Simulation summary

[r²SCAN] Mg3Zn2O5 (C2/m): lowest optical phonon at the zone centre (negative if imaginary) = 139.2 cm⁻¹, mean electronic relative permittivity = 3.608, long-wavelength refractive index (mean over directions) = 1.899
[r²SCAN] orthorhombic FeP4 (C2221, no. 20): formation energy = -0.33 eV/atom
[revM11] trigonal BaCa2P2 (P-3m1, no. 164): calculated band gap = 6.71 eV
[PET-OMat-S (machine-learned potential)] rhombohedral BaCaAsBr (R-3m, no. 166): elastic constant C44 = 13.99 GPa, Poisson's ratio (Hill average) = 0.258, longitudinal speed of sound in a polycrystal = 2.644 km/s, transverse speed of sound in a polycrystal = 1.509 km/s, elastic Debye temperature = 150.4 K
[r2SCAN+SOC] monoclinic Hg3ZnSeTe3 (Pm, no. 6): formation energy = -0.31 eV/atom
[PET-OMAD-S (machine-learned potential)] monoclinic SnPtS2Se2 (C2, no. 5): lowest optical phonon at the zone centre (negative if imaginary) = 49.90 cm⁻¹
[MACE-MPA-0 (machine-learned potential)] MnRh2Al3 (P4/mmm), +2% biaxial strain in the (110) plane (remark: without LO-TO splitting): highest zone-center phonon frequency = 325 cm-1
[PET-OMAD-S (machine-learned potential)] orthorhombic HfSi2GeO8 (Cmm2, no. 35): shear modulus (Hill average) = 142.9 GPa, Young's modulus (Hill average) = 359.2 GPa, Poisson's ratio (Hill average) = 0.257, longitudinal speed of sound in a polycrystal = 8.234 km/s, transverse speed of sound in a polycrystal = 4.709 km/s, elastic Debye temperature = 739.5 K
[r²SCAN] Mo6Ge2P (P-62m): density of states within about 0.2 eV of the Fermi level = 0.714 states/eV per atom
[GGA-PBEsol] hexagonal AlSb (P63/mmc, no. 194), (0001) plane strained biaxially by -1% (remark: doubtful): energy relative to the unstrained cell = 0.519 meV/atom
[GGA-PBEsol] LiAlO2 (P41212) (remark: without LO-TO splitting): highest zone-center phonon frequency = 824 cm-1
[r²SCAN] orthorhombic LiNaNb2S6 (Pmm2, no. 25) (remark: doubtful): hole mass (harmonic mean over directions) = 1.773 m_e
[PET-MAD-S 1.6 (machine-learned potential)] tetragonal TiS2 (P42/mnm, no. 136), at a pressure of 6 GPa (remark: without LO-TO splitting): highest zone-center phonon frequency = 438 cm-1
[GGA-PBEsol] Fe3Co2Pd (P2/m): density = 9.201 g/cm³, mean distance to the nearest neighbour = 2.452 Å, mean distance from Pd to its 14 nearest neighbours = 2.677 Å
[SCAN] rhombohedral Cs2K2BeAs2 (R-3m, no. 166): formation energy = -0.53 eV/atom
[HSE] tetragonal SrCuAsF (P4/nmm, no. 129), [100]–[001] shear strain: +3.38% (remark: without LO-TO splitting): highest zone-center phonon frequency = 285 cm-1